Computed values

1. CsF6KNaSc (Pmmm, orthorhombic): DFT (LDA) formation energy -3.73 eV atom⁻¹